r2SCAN gives YAuIn2 (No. 123) an unscreened plasma energy of the conduction electrons of 6.08 eV, a smallest principal Drude plasma energy ħω_p of 5.50 eV, a lowest plasmon energy ħω_pl of 12.44 eV, a localised surface plasmon Q factor (−ε1/ε2) for 633 nm light of 0.53, a solar-weighted absorptance of an optically thick sample of 32 % and a T_lum (film thickness 10 nm) of 20 %.

r2SCAN predicts that Ti3Ni2Si4 (C2/m) has an unscreened plasma energy of the conduction electrons of 2.60 eV, a smallest principal Drude plasma energy ħω_p of 2.19 eV, a lowest plasmon energy ħω_pl of 19.19 eV, a solar-weighted absorptance of an optically thick sample of 46 %, a T_lum (film thickness 10 nm) of 26 % and a spectral width of the indefinite-permittivity range of 0.00 eV.

r2SCAN predicts that CaRh4Sb2 (No. 136) has an unscreened plasma energy of the conduction electrons of 3.79 eV, a smallest principal Drude plasma energy ħω_p of 2.68 eV, a lowest plasmon energy ħω_pl of 8.43 eV, a localised surface plasmon Q factor (−ε1/ε2) for 633 nm light of 0.26, a solar-weighted absorptance of an optically thick sample of 39 % and a T_lum (film thickness 10 nm) of 23 %.

r2SCAN predicts that Mg2Zn2Al (No. 127) has an unscreened plasma energy of the conduction electrons of 7.71 eV, a smallest principal Drude plasma energy ħω_p of 7.26 eV, a lowest plasmon energy ħω_pl of 2.04 eV, a transparency window width above the plasmon energy of 0.00 eV, a localised surface plasmon Q factor (−ε1/ε2) for 633 nm light of 1.7 and a solar-weighted absorptance of an optically thick sample of 18 %.

r2SCAN predicts that Sr5Rh2Ag (No. 140) has an unscreened plasma energy of the conduction electrons of 2.15 eV, a smallest principal Drude plasma energy ħω_p of 2.07 eV, a lowest plasmon energy ħω_pl of 5.91 eV, a localised surface plasmon Q factor (−ε1/ε2) for 633 nm light of 0.14, a solar-weighted absorptance of an optically thick sample of 46 % and a T_lum (film thickness 10 nm) of 33 %.

r2SCAN predicts that Ca2PtAlO6 (No. 14) has an unscreened plasma energy of the conduction electrons of 1.80 eV, a lowest plasmon energy ħω_pl of 1.06 eV, a transparency window width above the plasmon energy of 0.19 eV, a solar-weighted absorptance of an optically thick sample of 78 %, a T_lum (film thickness 10 nm) of 92 % and a spectral width of the indefinite-permittivity range of 0.00 eV.

r2SCAN gives HoCr2Si2 (No. 139) an unscreened plasma energy of the conduction electrons of 3.10 eV, a smallest principal Drude plasma energy ħω_p of 2.66 eV, a lowest plasmon energy ħω_pl of 17.53 eV, a solar-weighted absorptance of an optically thick sample of 51 %, a T_lum (film thickness 10 nm) of 24 % and a spectral width of the indefinite-permittivity range of 0.00 eV.

r2SCAN gives La2Rh5As2 (No. 123) an unscreened plasma energy of the conduction electrons of 3.27 eV, a smallest principal Drude plasma energy ħω_p of 3.07 eV, a lowest plasmon energy ħω_pl of 12.57 eV, a localised surface plasmon Q factor (−ε1/ε2) for 633 nm light of 0.26, a solar-weighted absorptance of an optically thick sample of 41 % and a T_lum (film thickness 10 nm) of 28 %.

r2SCAN gives Sc3SeS2 (No. 71) an unscreened plasma energy of the conduction electrons of 5.25 eV, a smallest principal Drude plasma energy ħω_p of 3.78 eV, a lowest plasmon energy ħω_pl of 2.71 eV, a localised surface plasmon Q factor (−ε1/ε2) for 633 nm light of 1.8, a solar-weighted absorptance of an optically thick sample of 32 % and a T_lum (film thickness 10 nm) of 75 %.

r2SCAN predicts that La2AuGa3Al4 (P-4m2) has an unscreened plasma energy of the conduction electrons of 2.85 eV, a smallest principal Drude plasma energy ħω_p of 1.61 eV, a lowest plasmon energy ħω_pl of 13.35 eV, a localised surface plasmon Q factor (−ε1/ε2) for 633 nm light of 0.06, a solar-weighted absorptance of an optically thick sample of 38 % and a T_lum (film thickness 10 nm) of 17 %.

r2SCAN gives NbPd2Pt (No. 59) an unscreened plasma energy of the conduction electrons of 3.63 eV, a smallest principal Drude plasma energy ħω_p of 3.08 eV, a lowest plasmon energy ħω_pl of 22.68 eV, a solar-weighted absorptance of an optically thick sample of 42 %, a T_lum (film thickness 10 nm) of 13 % and a spectral width of the indefinite-permittivity range of 0.00 eV.

r2SCAN+rVV10 predicts that BaSnSb (P4/nmm) has an unscreened plasma energy of the conduction electrons of 3.59 eV, a smallest principal Drude plasma energy ħω_p of 2.53 eV, a lowest plasmon energy ħω_pl of 10.92 eV, a solar-weighted absorptance of an optically thick sample of 59 %, a T_lum (film thickness 10 nm) of 46 % and a spectral width of the indefinite-permittivity range of 0.19 eV.

r2SCAN gives SrIrIn3Ga (Pmma) an unscreened plasma energy of the conduction electrons of 3.26 eV, a smallest principal Drude plasma energy ħω_p of 2.31 eV, a lowest plasmon energy ħω_pl of 12.72 eV, a solar-weighted absorptance of an optically thick sample of 43 %, a T_lum (film thickness 10 nm) of 17 % and a spectral width of the indefinite-permittivity range of 0.00 eV.

r2SCAN gives ordered W0.5Mo0.5Mn2 (No. 216) an unscreened plasma energy of the conduction electrons of 2.16 eV, a lowest plasmon energy ħω_pl of 21.39 eV, a solar-weighted absorptance of an optically thick sample of 40 %, a T_lum (film thickness 10 nm) of 14 % and a mean imaginary part of the interband dielectric function from 800 to 2500 nm of 49.

r2SCAN gives Ti8Mo2Os (No. 12) an unscreened plasma energy of the conduction electrons of 2.94 eV, a smallest principal Drude plasma energy ħω_p of 2.87 eV, a lowest plasmon energy ħω_pl of 18.83 eV, a solar-weighted absorptance of an optically thick sample of 40 %, a T_lum (film thickness 10 nm) of 20 % and a spectral width of the indefinite-permittivity range of 0.00 eV.

r2SCAN gives Ca6Ag5Zn (Cmmm) an unscreened plasma energy of the conduction electrons of 5.75 eV, a smallest principal Drude plasma energy ħω_p of 5.67 eV, a lowest plasmon energy ħω_pl of 10.23 eV, a localised surface plasmon Q factor (−ε1/ε2) for 633 nm light of 0.85, a solar-weighted absorptance of an optically thick sample of 29 % and a T_lum (film thickness 10 nm) of 52 %.

r2SCAN gives Pt5CuAg2 (No. 139) an unscreened plasma energy of the conduction electrons of 4.59 eV, a smallest principal Drude plasma energy ħω_p of 3.09 eV, a localised surface plasmon Q factor (−ε1/ε2) for 633 nm light of 0.74, a solar-weighted absorptance of an optically thick sample of 28 %, a T_lum (film thickness 10 nm) of 20 % and a spectral width of the indefinite-permittivity range of 0.00 eV.

r2SCAN gives Sr2Ca3Pd2 (C2/m) an unscreened plasma energy of the conduction electrons of 2.44 eV, a smallest principal Drude plasma energy ħω_p of 2.21 eV, a lowest plasmon energy ħω_pl of 6.37 eV, a localised surface plasmon Q factor (−ε1/ε2) for 633 nm light of 1.1, a solar-weighted absorptance of an optically thick sample of 37 % and a T_lum (film thickness 10 nm) of 53 %.

r2SCAN predicts that TaNb4In (No. 12) has an unscreened plasma energy of the conduction electrons of 3.99 eV, a smallest principal Drude plasma energy ħω_p of 3.12 eV, a lowest plasmon energy ħω_pl of 19.72 eV, a localised surface plasmon Q factor (−ε1/ε2) for 633 nm light of 0.06, a solar-weighted absorptance of an optically thick sample of 37 % and a T_lum (film thickness 10 nm) of 20 %.

r2SCAN predicts that NiRhP (No. 189) has an unscreened plasma energy of the conduction electrons of 3.02 eV, a smallest principal Drude plasma energy ħω_p of 2.90 eV, a solar-weighted absorptance of an optically thick sample of 47 %, a T_lum (film thickness 10 nm) of 23 % and a mean imaginary part of the interband dielectric function from 800 to 2500 nm of 27.

r2SCAN predicts that Ta3Pt (No. 223) has an unscreened plasma energy of the conduction electrons of 3.15 eV, a solar-weighted absorptance of an optically thick sample of 36 %, a T_lum (film thickness 10 nm) of 12 % and a mean imaginary part of the interband dielectric function from 800 to 2500 nm of 49.

r2SCAN gives Rh2SnAs (Pmn21) an unscreened plasma energy of the conduction electrons of 3.36 eV, a smallest principal Drude plasma energy ħω_p of 2.16 eV, a lowest plasmon energy ħω_pl of 18.44 eV, a solar-weighted absorptance of an optically thick sample of 49 %, a T_lum (film thickness 10 nm) of 23 % and a spectral width of the indefinite-permittivity range of 0.06 eV.

r2SCAN predicts that Chevrel-phase PrMo6Se8 has an unscreened plasma energy of the conduction electrons of 1.19 eV, a smallest principal Drude plasma energy ħω_p of 0.82 eV, a lowest plasmon energy ħω_pl of 19.64 eV, a solar-weighted absorptance of an optically thick sample of 61 %, a T_lum (film thickness 10 nm) of 31 % and a spectral width of the indefinite-permittivity range of 0.00 eV.

r2SCAN predicts that Ta10Ga6B (No. 162) has an unscreened plasma energy of the conduction electrons of 2.89 eV, a smallest principal Drude plasma energy ħω_p of 2.10 eV, a lowest plasmon energy ħω_pl of 20.18 eV, a solar-weighted absorptance of an optically thick sample of 46 %, a T_lum (film thickness 10 nm) of 20 % and a spectral width of the indefinite-permittivity range of 0.00 eV.

r2SCAN gives BiMo2S2 (P21/m) an unscreened plasma energy of the conduction electrons of 2.67 eV, a smallest principal Drude plasma energy ħω_p of 1.25 eV, a lowest plasmon energy ħω_pl of 20.67 eV, a solar-weighted absorptance of an optically thick sample of 57 %, a T_lum (film thickness 10 nm) of 28 % and a spectral width of the indefinite-permittivity range of 0.31 eV.

r2SCAN gives Rh5CuIn6 (No. 10) an unscreened plasma energy of the conduction electrons of 4.73 eV, a smallest principal Drude plasma energy ħω_p of 3.83 eV, a lowest plasmon energy ħω_pl of 12.23 eV, a localised surface plasmon Q factor (−ε1/ε2) for 633 nm light of 0.13, a solar-weighted absorptance of an optically thick sample of 43 % and a T_lum (film thickness 10 nm) of 37 %.

r2SCAN predicts that La4Ni3Zn (No. 25) has an unscreened plasma energy of the conduction electrons of 3.21 eV, a smallest principal Drude plasma energy ħω_p of 2.43 eV, a lowest plasmon energy ħω_pl of 11.77 eV, a localised surface plasmon Q factor (−ε1/ε2) for 633 nm light of 0.15, a solar-weighted absorptance of an optically thick sample of 39 % and a T_lum (film thickness 10 nm) of 23 %.

r2SCAN gives ScSn (No. 62) an unscreened plasma energy of the conduction electrons of 3.36 eV, a smallest principal Drude plasma energy ħω_p of 1.92 eV, a lowest plasmon energy ħω_pl of 14.26 eV, a solar-weighted absorptance of an optically thick sample of 50 %, a T_lum (film thickness 10 nm) of 28 % and a spectral width of the indefinite-permittivity range of 0.09 eV.

r2SCAN predicts that HfGa3 (No. 139) has an unscreened plasma energy of the conduction electrons of 5.12 eV, a smallest principal Drude plasma energy ħω_p of 3.92 eV, a lowest plasmon energy ħω_pl of 15.21 eV, a solar-weighted absorptance of an optically thick sample of 39 %, a T_lum (film thickness 10 nm) of 11 % and a spectral width of the indefinite-permittivity range of 0.00 eV.

r2SCAN gives YMg7Ni5 (No. 44) an unscreened plasma energy of the conduction electrons of 3.60 eV, a smallest principal Drude plasma energy ħω_p of 2.80 eV, a lowest plasmon energy ħω_pl of 12.10 eV, a localised surface plasmon Q factor (−ε1/ε2) for 633 nm light of 0.44, a solar-weighted absorptance of an optically thick sample of 35 % and a T_lum (film thickness 10 nm) of 30 %.

r2SCAN predicts that Pt3Sb2 (No. 72) has an unscreened plasma energy of the conduction electrons of 3.97 eV, a smallest principal Drude plasma energy ħω_p of 3.68 eV, a lowest plasmon energy ħω_pl of 16.48 eV, a localised surface plasmon Q factor (−ε1/ε2) for 633 nm light of 0.22, a solar-weighted absorptance of an optically thick sample of 41 % and a T_lum (film thickness 10 nm) of 24 %.

r2SCAN gives Ca2CuNiN2 (No. 47) an unscreened plasma energy of the conduction electrons of 3.25 eV, a smallest principal Drude plasma energy ħω_p of 0.52 eV, a lowest plasmon energy ħω_pl of 11.94 eV, an interband absorption onset energy of 0.60 eV, a solar-weighted absorptance of an optically thick sample of 62 % and a T_lum (film thickness 10 nm) of 58 %.